Calculated properties

Pt3Si(001) surface (space group Pnma), film thickness 13.8 Å by HSE → calculated energy band gap 0.00 eV
Ag8Ge(100) surface (space group I4/mmm), film thickness 17.2 Å by r²SCAN → average nearest-neighbor distance ⟨d_NN⟩ 2.836 Å, film thickness (nucleus to nucleus) 15.76 Å, minimum interatomic distance 2.733 Å
NbW2MoS8 (space group Pm) by HSE06+D3(BJ) → near-Fermi-level density of states (DOS, window half-width ≈ 0.4 eV) 0.200 states/eV per atom
SrMnTeO6 (space group P312) by TASK → maximum spin magnetic moment on a single atom 3.084 μ_B
Y2CuS2Te2O14 (space group P-1) by r2SCAN+rVV10 → maximum spin magnetic moment on a single atom 0.700 μ_B
Ca4GeSe5 (space group I4), neutral fluorine in an interstitial position (F_i), 30-site supercell by GGA-PBEsol → net spin magnetic moment per cell 0.931 μ_B, maximum spin magnetic moment on a single atom 0.147 μ_B
ZrVO4F (space group C2/m), hafnium-on-vanadium substitution (Hf_V), 1 out of 4 by HSE → lattice constant a 9.137 Å, unit-cell edge length b 6.780 Å, lattice parameter c 6.545 Å, ⟨d⟩ from the doped site to its 4 NNs 1.932 Å, relative change in volume per atom 3.434 %
TaNi6Cu5(001) surface (space group P2/m), film thickness 12.2 Å by GGA-PBEsol → near-Fermi-level density of states (DOS, window half-width ≈ 0.2 eV) 0.618 states/eV per atom
TaNbCo(110) surface (space group Fmmm), film thickness 4.3 Å by HSE → electron work function 4.06 eV
K2NaSbO4(100) surface (space group I-4), film thickness 12.2 Å by HISS+SOC → ionisation energy 7.89 eV
VWRu, film with its surfaces parallel to the (100) planes, t ≈ 8 Å, outermost Ru atoms replaced with Os by PBEsol+DMFT → max. long-lived d moment (PM state) 0.301 μ_B, highest instantaneous on-site magnetic moment of the d electrons 1.895 μ_B, quasiparticle mass enhancement factor m*/m_b 1.138
ScHfRuCo(110) surface (space group F-43m), film thickness 4.4 Å by HSE → near-Fermi-level density of states (DOS, window half-width ≈ 0.2 eV) 0.472 states/eV per atom
Al3GaSe2S2 (space group Cm) by r2SCAN+D3(BJ) → avg. distance from Al to its 4 NNs 2.420 Å
NaLiMnI3Br (space group P1) by GGA-PBEsol → hole conductivity effective mass (directional harmonic mean) 1.406 mₑ, G_VRH 1.77 GPa, Young's modulus (Voigt–Reuss–Hill average) 4.86 GPa, largest normal-mode wavenumber at the simulation cell's Brillouin-zone center 303.5 cm⁻¹, maximum spin magnetic moment on a single atom 4.292 μ_B, enthalpy of mixing ΔH_mix from the I-4 end members NaLiMnI4 and NaLiMnBr4 0.439 meV/atom
cubic UNi2Sn(110) surface, film thickness 9.0 Å by r²SCAN → magnetization M 0.48 μB per atom
BaNiZnAs2(100) surface (space group I-4m2), film thickness 6.1 Å by vdW-DF → electron work function 3.53 eV
Cr2CO (space group Cmcm) by r²SCAN (remark: doubtful: the cells may be in different spin or electronic states, so their differences needn't come from the stated change) → magnetization M 1.43 μB per atom
SrTaNO2 (space group P4mm), neutral strontium vacancy (V_Sr), 30-site supercell by r²SCAN → maximum spin magnetic moment on a single atom 0.261 μ_B
BaCo2B2(101) surface (space group I4/mmm), film thickness 13.7 Å by GGA-PBEsol → surface energy γ 1.82 J/m2
Mg3Bi2 (trimagnesium dibismuthide) (space group R-3c), (0001) surface plane, film thickness 8.6 Å by r²SCAN → surface energy γ 0.54 J/m2
WTi2O6 (space group P-31m) by r²SCAN → magnetization M 0.22 μB per atom
GaAl2As2Sb(010) surface (space group Imm2), film thickness 6.2 Å by r2SCAN+D3(BJ)-ATM → ionisation energy 4.86 eV
Mo2O2ICl7 (space group P1) by vdW-DF-C09 → E_form -1.36 eV atom⁻¹
HfPd4In3 (space group I4/mmm) by LDA (remark: doubtful: the k-mesh, or the interpolation on it, may be too coarse) → near-Fermi-level density of states (DOS, window half-width ≈ 0.4 eV) 0.337 states/eV per atom
WMo6(101) surface (space group I4/mmm), film thickness 9.3 Å by HISS → calculated energy band gap 0.00 eV
Pt3PdSe8 (space group R-3m), sheet, 1 layer by rev-vdW-DF2 → cleaving energy 0.34 J/m2
Ta3Mo(100) surface (space group Pmma), film thickness 11.5 Å by HSE → electron work function 4.87 eV
CaMg5Ag2(100) surface (space group Immm), film thickness 9.0 Å by r²SCAN → electron work function 3.22 eV
alpha-osmium tetraphosphide(010) surface, film thickness 18.7 Å by HSE → surface energy γ 1.72 J/m2
ScBiS3(100) surface (space group P21/m), film thickness 6.1 Å by HSE → calculated energy band gap 2.23 eV
RaWF6 (space group R-3m), neutral Li interstitial, 24-atom cell, from the pure elements by GGA-PBEsol (remark: doubtful: it relaxed to a cell whose proportions differ from the given one's by over 8%) → formation enthalpy -0.27 eV
VTi3C3N (space group R3m) by PBEsol+DMFT → calculated energy band gap 0.00 eV